First-principles data

formula & space group & case & functional & remark & result \\
\hline
non-crystalline Si$_2$N$_2$O with functional groups at areal densities of 1.7 nm⁻² (NH$_2$), 3.4 nm⁻² (OH) and 3.4 nm⁻² (NH) & - & etch step (*N)(*O)2Si(NH2) + HF(g) + NH3(g) → (*N)(*O)SiF(NH2) + *OH + NH3(g) (HF breaking the Si-O back bond, with NH3 as the proton's relay), central Si with r(Si–O) = 1.63, 1.64 Å and r(Si–N) = 1.71, 1.72 Å before reaction, scissile bond 1.63 Å, A$_{cell}$ = 1.18 nm² & r2SCAN+rVV10 & one patch of a glass that a learned potential made; one site of one small amorphous model; the saddle covers only a later part of the step; the surface is metastable, as it has a lower form & ZPE correction to E$_{TS}$ (referenced to the separated reactants) 0.23 eV \\
O-vacancy defect near the interface of an amorphous La$_2$O$_3$ film on amorphous HfO$_2$ & - & distance to interface 1 = 1.3 Å, in a-HfO$_2$, nearest neighbors 3 × Hf, 1 × La & TASK & one site in one model; not converged with the cell's size; the same calculation in HSE06 missed its lab check & effective correlation energy U_eff at charge state -1 -0.04 eV \\
β-gallium oxide & C2/m & Li–S complex (Li$_{\mathrm{Ga}}$–S$_{\mathrm{O}}$), charge -1, spin 1/2, on the Ga site with 4 O at a mean 1.84 Å and the O site with 3 Ga at a mean 1.91 Å, about Cs symmetry, nucleus: Ga with 4 O at 1.83 to 1.87 Å, 3.29 Å from the atom with the most spin, mean of 2 alike & PBEsol on HSE06 geometries & this charge is never the stable one; the isotropic part lacks core polarization & ⁶⁹Ga isotropic hyperfine coupling -9.68 MHz; ⁶⁹Ga anisotropic hyperfine parameter b (A∥ = a + 2b) 0.33 MHz \\
SrZrO$_3$-based perovskite alloy with 1 Na on the Sr sublattice and 1 F on the O sublattice per 8 formula units & - & lowest-energy ordering sampled, stress-free Pm structure, pseudocubic axes labeled so that a ≤ b ≤ c & r2SCAN+rVV10 & this method missed its lab check; the cell is polar, so this may be a frozen ferroelectric's response; its force constants are noisier than usual & soft phonon frequency for polarization along a 71 cm⁻¹; frequency of the b-polarised soft phonon 215 cm⁻¹; wavenumber of the soft transverse optical phonon polarised along c 215 cm⁻¹; relative weight of the soft mode in the phonon part of the permittivity (E ∥ a) 0.10; soft-mode share of the b-axis lattice permittivity 0.15; ratio of the soft-mode dielectric strength to the ionic permittivity along c 0.33 \\
zirconium silicate & I4$_1$/amd & Si-site vacancy, total magnetic moment 2 μB for q = 0 and 1 μB for q = -1 & HSE06 hybrid DFT & the same atoms are lower as another defect; such energies were too low in their lab check & vertical emission energy for radiative capture of an electron by the defect in charge state 0 2.58 eV; vertical photoionization energy for electron emission from charge state -1 5.51 eV; E$_{em}$^vert (h⁺ capture, initial q = -1) 0.95 eV; E$_{abs}$ for hole photoemission to the valence band from q = 0 (vertical) 3.87 eV \\
β-Si$_3$N$_4$(0001) with 6.0 × 10¹⁴ Cl/cm² and 6.0 × 10¹⁴ NH/cm² & - & etch step (*N)2(*NH)SiCl + HF(g) + NH3(g) → (*N)(*NH)SiClF + *NH + NH3(g) (HF breaking the Si-N back bond (to *N), with NH3 as the proton's relay), lateral cell size: 1.50 nm² & HSE06-D3(BJ)//r2SCAN+rVV10 & one edge is a state of the slab's back & calculated HOMO–LUMO gap of the thin slab before the step, including surface states 4.97 eV; vacuum-aligned HOMO level of the starting slab -7.06 eV; energy of the lowest unoccupied state of the initial slab, referenced to vacuum -2.09 eV; calculated thin-slab band gap including surface states after the reaction step and removal of any gaseous product 4.97 eV; E$_{HOMO}$ of the reacted slab (E$_{vac}$ = 0, any gas product removed) -7.16 eV; lowest unoccupied energy level of the slab relative to vacuum after the reaction step and removal of any gaseous product -2.18 eV \\
hydroxylated monoclinic HfO2(001), with 7.6 bridging OH per nm² & - & N atom (in C12H29N3Ta; bonded to 2 C and Ta) of the adsorbed product of the step O-H* + Ta(NtBu)(NEt2)3 → O-Ta(NtBu)(NEt2)2* + HNEt2, coverage 0.95 per nm² & r2SCAN ΔSCF on r2SCAN+rVV10 geometries & not checked against measurements; the product may have lower forms & ΔBE N 1s (ref. N bonded to 2 C and Ta in gaseous Ta(NtBu)(NEt2)3) -0.27 eV; initial-state part of the N 1s shift (relative to N bonded to 2 C and Ta in gaseous Ta(NtBu)(NEt2)3) 0.67 eV; final-state (screening) part of the N 1s shift (relative to N bonded to 2 C and Ta in gaseous Ta(NtBu)(NEt2)3) -0.94 eV \\
the aqueous cleavage of the In-P bond of In(OH)2(H2O)-PH2 (a cluster model of InP) by acid hydrolysis with H3O⁺ & - & 2 further explicit waters, etchant at 1 mol/L, hydrolysis & r2SCAN-D4/SMD//B3LYP-D4 & this method missed its lab check; includes the metal's uptake of water; the metal may hold too few waters & ΔG of the reactant complex vs. separated reactants (25 °C) -50.3 kJ mol⁻¹; ΔG$_{TS1}$ relative to infinitely separated reactants (transfer of 3 H), 25 °C 24.9 kJ mol⁻¹; G$_{INT}$ − ΣG(isolated reactants) at 25 °C for the intact-bond intermediate with nothing new on the metal apart from water -20.1 kJ mol⁻¹; Gibbs free energy change ΔG on going from the separated reactants to the second TS (In–P scission) at 25 °C 0.3 kJ mol⁻¹; ΔG of the product complex vs. separated reactants (25 °C) -19.0 kJ mol⁻¹ \\
4H-silicon carbide & - & Ir substituting for Si, 4H polytype, charge -1, spin 1, on the hexagonal site of Si, about Cs symmetry, nucleus: C with 3 Si at 1.84 Å and 1 Ir at 2.08 Å, 2.08 Å from the atom with the most spin & HSE06 hybrid DFT & the ground state is unsure & ¹³C Fermi contact term a 13.0 MHz; ¹³C anisotropic hyperfine parameter b (A∥ = a + 2b) 5.08 MHz; integrated spin magnetization in the atom's Voronoi volume 0.149 electrons; local s-channel spin population (PAW-sphere projection) 0.005 electrons; p-projected spin magnetization within the atom's PAW sphere 0.057 electrons \\
CH$_3$CH(CH)NCHCNC(CH$_3$)CH$_3$* → CH$_3$C(CH$_3$)NCCHN* + CH$_3$CHCH* on Co/Si-terminated CoSi$_2$(110) & - & - & r2SCAN+rVV10//rev-vdW-DF2 & the same calculation in rev-vdW-DF2 missed its lab check & activation energy (E$_a$) relative to the adsorbed reactant state 0.75 eV \\
cyclo[CH(CH$_2$CH$_3$)CH$_2$CH$_2$CH$_2$CH$_2$](ads) → cyclo[C(CH$_2$CH$_3$)CH$_2$CH$_2$CH$_2$CH$_2$](ads) + H(ads) over Al-terminated Ni$_2$Al$_3$ (10$\bar{1}$1) & - & - & rev-vdW-DF2 & not checked against measurements & reaction energy with each species adsorbed separately -0.24 eV \\
In-Ga-Zn oxide (amorphous, 3:2:1 metal atomic ratio) & - & O atom (bonded to 2 In and 1 Ga; 2.82 Å from the defect) at interstitial H (charge -1; as H on metal; nearest metals Zn at 1.7 Å, In at 1.8 Å, In at 2.6 Å, In at 3.3 Å and Ga at 3.7 Å) & r2SCAN meta-GGA & such values missed their lab check; a learned potential made the glass; usually not the lowest form at this charge & oxygen-17 quadrupolar coupling C_Q 4.78 MHz; asymmetry parameter of the nuclear quadrupole interaction 0.51 \\
pristine anatase TiO$_2$(101) & - & reaction Ti(tfac)3* + Htfac(g) → Ti(tfac)4* + H* (on O) (tfac = trifluoroacetylacetonate) at a top Ti atom (originally bonded to 5 O), in-plane supercell area: 1.55 nm2 & r2SCAN+rVV10 & not checked against measurements; a state may be metastable; crowded by its periodic images & reaction energy for uptake of the ligand -1.24 eV \\
rutile GeO2 & P42/mnm & As on Ge's site next to N on O's site, in its lowest form at each charge & HSE06 hybrid DFT & the supercell may bias an open shell's anisotropy; not checked against measurements & change in formation energy per unit tensile biaxial strain in the (001) plane for charge state +1 with the Fermi level at the valence band maximum -23 meV/%; strain derivative of the defect formation energy under uniaxial tension along [100], charge state +1, Fermi level at the VBM -6 meV/% \\
a P vacancy near the interface of pseudomorphic In0.5Ga0.5P on GaAs(001) & - & 6.3 Å into the In0.5Ga0.5P from interface 1, at a site bonded to 2 Ga + 2 In & HSE06 hybrid DFT & one site in one model; this method missed its lab check & isotropic In-115 hyperfine coupling constant of the atom with the largest spin density, charge state -2 2438.6 MHz \\
the reaction (CH3)2NNH2* → CH3N(CH2)NH2* + H* on Ir(111) precovered with 1.9 (EtCp) per nm² & - & 1.61 nm² cell & r2SCAN+rVV10//rev-vdW-DF2 & the same calculation in rev-vdW-DF2 missed its lab check on clean surfaces' barriers & activation energy (E$_a$) relative to the adsorbed reactant state 0.69 eV \\